With r2SCAN+rVV10, we obtain for CdSmRaPSe2 [Pnma] a bulk modulus K of 50 GPa.
With r2SCAN meta-GGA, we obtain for the Fe-Os compound FeOs [Pm-3m] a bulk modulus K of 279 GPa.
Calculations on NbKTeO6 [P312] with r2SCAN meta-GGA yield a bulk modulus K of 55 GPa.
With r2SCAN meta-GGA, we obtain for Al8Cu6PbCaO24 [Pm-3] a bulk modulus K of 225 GPa.
With r2SCAN meta-GGA, we obtain for Zr7Ni2As8 (zirconium nickel arsenide) [Pm] a bulk modulus K of 110 GPa.
Calculations on Au2Ti2Ta2N3 (gold titanium tantalum nitride) [R-3m] with r2SCAN meta-GGA yield a bulk modulus K of 224 GPa.
With r2SCAN meta-GGA, we obtain for LuSc2WRu4 [P4/mmm] a bulk modulus K of 176 GPa.
Calculations on BaCu2O4 (barium copper oxide) [P4/mnc] with r2SCAN+U yield a bulk modulus K of 63 GPa.
With r2SCAN+U, we obtain for Bi2Mg5NiO9 (bismuth magnesium nickel oxide) [Aem2] a bulk modulus K of 106 GPa.
Calculations on Rb2In4Se7 [P31c] with r2SCAN+rVV10 yield a bulk modulus K of 26 GPa.
Calculations on AlZnBO4 [Pnma] with r2SCAN meta-GGA yield a bulk modulus K of 193 GPa.
With r2SCAN+rVV10, we obtain for ordered Hg0.5Cd0.25Zn0.25Te [R3m] a bulk modulus K of 45 GPa.
With r2SCAN+rVV10, we obtain for AlMg4LiK6Sb2As4 [C222] a bulk modulus K of 29 GPa.
Calculations on ordered CaHf0.5Zr0.5N2 [P2/m] with r2SCAN meta-GGA yield a bulk modulus K of 178 GPa.
Calculations on Al4CdAs4Te [I-4] with r2SCAN+rVV10 yield a bulk modulus K of 67 GPa.
With r2SCAN meta-GGA, we obtain for the Ti-Ni-Pt compound TiNi2Pt [Cmcm] a bulk modulus K of 227 GPa.
Calculations on NiCoO2 (nickel cobalt oxide) [C2/m] with r2SCAN meta-GGA yield a bulk modulus K of 199 GPa.
Calculations on MgGa4As2S4 [I-42d] with r2SCAN+rVV10 yield a bulk modulus K of 52 GPa.
With r2SCAN meta-GGA, we obtain for YUO4 (yttrium uranium oxide) [I41/amd] a bulk modulus K of 207 GPa.
Calculations on WBa2O2N2 [P21/c] with r2SCAN meta-GGA yield a bulk modulus K of 66 GPa.
Calculations on CsRbSH2Se [P2/c] with r2SCAN+rVV10 yield a bulk modulus K of 18 GPa.
Calculations on Tc5Ge3 (technetium germanide) [I4/mcm] with r2SCAN meta-GGA yield a bulk modulus K of 253 GPa.
With r2SCAN meta-GGA, we obtain for BaOs2P2 (barium osmium phosphide) [I4/mmm] a bulk modulus K of 105 GPa.
Calculations on ordered Mg0.5Cd0.5Te [P-4m2] with r2SCAN+rVV10 yield a bulk modulus K of 19 GPa.